{"formula": "Ta4NiCo", "sg": "I422, tetragonal", "case": "+1.5% uniaxial strain along [001], other dimensions held", "xc": "HSE06", "calculated band gap [eV]": 0.00}